| compound | case | theory | remark | result |
|---|---|---|---|---|
| gaseous RhI3 | name: rhodium triiodide | PBE0-D3(BJ)//ωB97X-D3(BJ) | not checked against measurements; a ground state's spin is unsure; probably a little low, as the bonds to iodine come out too short | vertical electron affinity 2.84 eV |
| gaseous Mo(EtCp)2 | name: bis(ethylcyclopentadienyl)molybdenum | PBE0-D3(BJ)//ωB97X-D3(BJ) | not checked against measurements | vertical electron affinity 0.27 eV; adiabatic electron affinity 0.50 eV; anion vertical detachment energy 0.62 eV |
| gaseous SiS | name: silicon monosulfide | PBE0-D3(BJ)//ωB97X-D3(BJ) | not checked against measurements | vertical electron affinity 0.50 eV; adiabatic electron affinity 0.66 eV; anion vertical detachment energy 0.74 eV |
| gaseous Cl2 | name: chlorine | B2GP-PLYP-D3(BJ)//ωB97X-D3(BJ) | not checked against measurements | vertical electron affinity 0.73 eV; anion vertical detachment energy 4.29 eV |
| gaseous W(CO)(N2) | name: carbonyl(dinitrogen)tungsten | B2GP-PLYP-D3(BJ)//ωB97X-D3(BJ) | not checked against measurements; a ground state's spin is unsure; lacks the spin-orbit correction; not a one-electron transition, so may not be a spectrum's first strong band | vertical electron affinity 0.93 eV |
| gaseous Mo(PMe3) | name: (trimethylphosphine)molybdenum | B2GP-PLYP-D3(BJ)//ωB97X-D3(BJ) | not checked against measurements; a ground state's spin is unsure; spin-contaminated; an electronic state is unsure | vertical electron affinity -0.01 eV; adiabatic electron affinity 0.00 eV |
| gaseous ZrMeF | name: fluoro(methyl)zirconium | B2GP-PLYP-D3(BJ)//ωB97X-D3(BJ) | not checked against measurements; a ground state's spin is unsure; spin-contaminated | vertical electron affinity 0.72 eV; adiabatic electron affinity 0.80 eV |
| gaseous Cu(O2CH)2 | name: bis(formato)copper | B2GP-PLYP-D3(BJ)//ωB97X-D3(BJ) | not checked against measurements; the double hybrid and the other functionals disagree | vertical electron affinity 2.05 eV; adiabatic electron affinity (the anion is rearranged) 3.54 eV; anion vertical detachment energy (the anion is rearranged) 4.91 eV |
| gaseous SiOI2 | name: diiodooxosilicon | PBE0-D3(BJ)//ωB97X-D3(BJ) | not checked against measurements | vertical electron affinity 0.95 eV; adiabatic electron affinity 2.27 eV; anion vertical detachment energy 3.16 eV |
| gaseous VCp | name: (cyclopentadienyl)vanadium | B2GP-PLYP-D3(BJ)//ωB97X-D3(BJ) | not checked against measurements | vertical electron affinity 0.18 eV |
| gaseous PtI4 | name: platinum tetraiodide | B2GP-PLYP-D3(BJ)//ωB97X-D3(BJ) | not checked against measurements; probably a little low, as the bonds to iodine come out too short | vertical electron affinity 3.86 eV; anion vertical detachment energy 4.10 eV |
| gaseous PdBr | name: palladium monobromide | B2GP-PLYP-D3(BJ)//ωB97X-D3(BJ) | not checked against measurements | vertical electron affinity 2.25 eV; adiabatic electron affinity 2.26 eV; anion vertical detachment energy 2.28 eV |
| gaseous NiBr | name: nickel monobromide | ωB97M-V//ωB97X-D3(BJ) | not checked against measurements; the double hybrid and the other functionals disagree | vertical electron affinity 1.28 eV |
| gaseous MnCl(CO)3 | name: tricarbonylchloromanganese | B2GP-PLYP-D3(BJ)//ωB97X-D3(BJ) | not checked against measurements; spin-contaminated | vertical electron affinity 1.07 eV; adiabatic electron affinity 1.34 eV |
| gaseous HfI(NMe2)2 | name: bis(dimethylamido)iodohafnium | B2GP-PLYP-D3(BJ)//ωB97X-D3(BJ) | not checked against measurements; probably a little low, as the bonds to iodine come out too short | vertical electron affinity 0.46 eV; anion vertical detachment energy 0.67 eV |
| gaseous NbO2 | name: niobium dioxide | ωB97M-V//ωB97X-D3(BJ) | not checked against measurements; spin-contaminated | vertical electron affinity 1.71 eV; adiabatic electron affinity 1.76 eV; anion vertical detachment energy 1.80 eV |
| gaseous Mn(CO)5 | name: pentacarbonylmanganese | B2GP-PLYP-D3(BJ)//ωB97X-D3(BJ) | not checked against measurements; the double hybrid and the other functionals disagree | vertical electron affinity 2.82 eV; adiabatic electron affinity 3.66 eV; anion vertical detachment energy 4.28 eV |
| gaseous CuF(dmap) | name: (1-dimethylamino-2-propoxo)fluorocopper | ωB97M-V//ωB97X-D3(BJ) | not checked against measurements; the double hybrid and the other functionals disagree | vertical electron affinity 1.13 eV; anion vertical detachment energy 2.55 eV |
| gaseous RhI(CO)3 | name: tricarbonyliodorhodium | ωB97M-V//ωB97X-D3(BJ) | not checked against measurements; probably a little low, as the bonds to iodine come out too short | vertical electron affinity 1.13 eV; anion vertical detachment energy 2.53 eV |
| gaseous OsI4 | name: osmium tetraiodide | CCSD(T)//ωB97X-D3(BJ) | not checked against measurements; probably a little low, as the bonds to iodine come out too short | vertical electron affinity 2.64 eV; anion vertical detachment energy 3.91 eV |
| gaseous Zr(NEtMe)2 | name: bis(ethylmethylamido)zirconium | B2GP-PLYP-D3(BJ)//ωB97X-D3(BJ) | not checked against measurements; a ground state's spin is unsure; spin-contaminated | vertical electron affinity 0.14 eV; adiabatic electron affinity 0.30 eV |
| gaseous SnOI2 | name: diiodooxotin | ωB97M-V//ωB97X-D3(BJ) | not checked against measurements; probably a little low, as the bonds to iodine come out too short | vertical electron affinity 1.76 eV |
| gaseous MoCp(CO)2(NO) | name: dicarbonyl(cyclopentadienyl)(nitrosyl)molybdenum | r²SCAN-D4//ωB97X-D3(BJ) | not checked against measurements | vertical electron affinity 0.30 eV; adiabatic electron affinity 0.97 eV; anion vertical detachment energy 1.56 eV |
| gaseous MoH(CO) | name: carbonylhydridomolybdenum | CCSD(T)//ωB97X-D3(BJ) | not checked against measurements; spin-contaminated | vertical electron affinity 0.74 eV |
| gaseous Fe(C2Me2)(CO)3 | name: (2-butyne)tricarbonyliron | B2GP-PLYP-D3(BJ)//ωB97X-D3(BJ) | not checked against measurements; the double hybrid and the other functionals disagree; spin-contaminated | vertical electron affinity 0.11 eV; adiabatic electron affinity 0.24 eV; anion vertical detachment energy 0.58 eV |
| gaseous SnMeI3 | name: triiodo(methyl)tin | ωB97M-V//ωB97X-D3(BJ) | not checked against measurements; probably a little low, as the bonds to iodine come out too short | vertical electron affinity 0.89 eV; anion vertical detachment energy 2.91 eV |
| gaseous TaH2 | name: tantalum dihydride | ωB97M-V//ωB97X-D3(BJ) | not checked against measurements; a ground state's spin is unsure; not a one-electron transition, so may not be a spectrum's first strong band | vertical electron affinity 0.82 eV; anion vertical detachment energy 0.95 eV |
| gaseous Ni(MeCp) | name: (methylcyclopentadienyl)nickel | CCSD(T)//ωB97X-D3(BJ) | not checked against measurements | vertical electron affinity 0.73 eV |
| gaseous AuBr | name: gold monobromide | ωB97M-V//ωB97X-D3(BJ) | not checked against measurements | vertical electron affinity 1.89 eV; adiabatic electron affinity 2.02 eV; anion vertical detachment energy 2.20 eV |
| gaseous SiFBr | name: bromofluorosilylene | ωB97M-V//ωB97X-D3(BJ) | not checked against measurements | vertical electron affinity 0.58 eV; adiabatic electron affinity 0.83 eV; anion vertical detachment energy 1.04 eV |
| gaseous LaI2(OH) | name: hydroxodiiodolanthanum | ωB97M-V//ωB97X-D3(BJ) | not checked against measurements; probably a little low, as the bonds to iodine come out too short | vertical electron affinity 1.05 eV; anion vertical detachment energy 1.23 eV |
| gaseous GeBr2I2 | name: dibromodiiodogermane | CCSD(T)//ωB97X-D3(BJ) | not checked against measurements; probably a little low, as the bonds to iodine come out too short | vertical electron affinity 1.48 eV; anion vertical detachment energy 3.12 eV |